Task: estimate the PBEsol result for SnPb3Se2Te2 (R3m) (remark: without LO-TO splitting).
Answer: top optical phonon 144 cm-1